First-principles data

We ran DFT (r2SCAN) on Li₃NpPu₂S₆ (C2/m) and found that its volume is 22 Å³ per atom.
When C42H22N8O2 (C2) is calculated with r2SCAN+rVV10, the volume is 11 Å³ per atom.
We ran DFT (r2SCAN) on ScMgAuAl (F-43m) and found that its volume is 18 Å³ per atom.
When Y9Mg4Ir (P63/mmc) is calculated with DFT (r2SCAN), the volume is 29 Å³ per atom.